DFT results

## monoclinic ZrO₂(001) hydroxylated to 7.5 bridged OH groups/nm², surface O atom (bonded to 2 Zr, and to Zr of the adsorbate; 0.6 Å below the adsorbate-free surface's top heavy atom; one of 2 alike) beside the adsorbed product of the step O-H* + Zr(NEtMe)4 → O-Zr(NEtMe)3* + HNEtMe, coverage 0.93 per nm²
r2SCAN ΔSCF on r2SCAN+rVV10 geometries results
remark: its lab check passed, but had no case like this; the product may have lower forms
binding energy Eb of the oxygen 1s level with respect to the vacuum level of the surface without adsorbates (calibrated to one measured line): 534.65 eV
O 1s CLS relative to the substrate component: -0.37 eV
O 1s CLS in the initial-state approximation, relative to the substrate peak: -0.39 eV
O 1s XPS shift due to final-state effects, measured from the substrate's own peak: 0.02 eV

## clean Si0.5Ge0.5(001)-2×1, strained to the lattice of Si (−2.0%), reaction BH3(g) → BH2* + H* (dissociative adsorption; BH2 goes to the Ge atom and H to the Si atom) at the two atoms of one dimer (bare Si and bare Ge), 2.36 nm² cell
r2SCAN+rVV10 results
remark: not checked against measurements; one random arrangement of the alloy; other bonds change too
reaction energy relative to the separated reactants: -1.86 eV

## AlAs, Ni_Al, in its lowest form at each charge
HSE06 results
remark: not checked against measurements
V_rel (q = -2, EF = VBM): -1.5 Å³
relaxation volume for q = -2, EF at the CBM: 5.4 Å³
linear strain dependence of the formation energy under in-plane biaxial tension on (001), defect charge -2, Fermi level pinned at the valence band edge: 7 meV/%
dE_f/dε for uniaxial stress ∥ [110] (ε > 0 in tension, q = -2, EF = E_VBM, min. over orientations): -4 meV/%
maximum strain derivative of the defect formation energy over orientations, uniaxial tension along [110], charge state -2, Fermi level at the VBM: 11 meV/%

## baddeleyite-type HfO₂, Pb_Hf, charge +1, spin 1/2, about C1 symmetry, nucleus: O with 3 Hf at 2.04 to 2.16 Å, 2.66 Å from the atom with the most spin
r2SCAN on HSE06 geometries results
remark: the sign means little, as η is near 1
quadrupolar coupling constant χ of oxygen-17: 1.16 MHz

## amorphous oxide with a metal composition of In:Ga:Zn = 3:2:1, O atom (bonded to 1 In, 1 Ga and 1 Zn at 1.82 to 2.07 Å), defect-free, quenched sample 7
HSE06 on r2SCAN geometries results
remark: such values missed their lab check; a learned potential made the glass
¹⁷O quadrupole coupling C_Q (eQV_zz/h): 6.34 MHz

## Ge, As_Ge-N_Ge pair, at the measured lattice, charge 0, C3v symmetry
PBEsol results
average distance between the defect N and its 3 neighbouring Ge atoms in a supercell of 64 lattice sites sampled at a single k-point: 1.948 Å

## transition state of the gas-phase reaction MoH2Cp2 + Si(CH3)(OSiH3)3 → MoH2(CH3)Cp + Si(OSiH3)3(cyclo[CHCHCHCHCH]), singlet path, step 2 of 2; second reactant: a molecular model of a methyl; surface modeled: a low-k organosilicate
ωB97X-D3(BJ) results
d(Si–C) for the bond formed by the reaction: 2.07 Å
bond order (Mayer) of the Si–C bond formed on going from reactants to products: 0.66

## diamond cubic Si (space group Fd-3m), Ag on Si's site next to interstitial H, in its lowest form at each charge
HSE06 results
V_rel (q = -1, EF = VBM): 9.4 Å³
relaxation volume for q = -1, EF at the CBM: 12.2 Å³
minimum dE_f/dε over defect orientations for biaxial tensile strain in the (001) plane, q = -1, EF at the VBM: -79 meV/%
largest (most positive) strain derivative of the formation energy among defect orientations, (001) biaxial tension, charge state -1, Fermi level at the valence band maximum: -64 meV/%
dE_f/dε for uniaxial stress ∥ [110] (ε > 0 in tension, q = -1, EF = E_VBM, min. over orientations): -83 meV/%
maximum strain derivative of the defect formation energy over orientations, uniaxial tension along [110], charge state -1, Fermi level at the VBM: 23 meV/%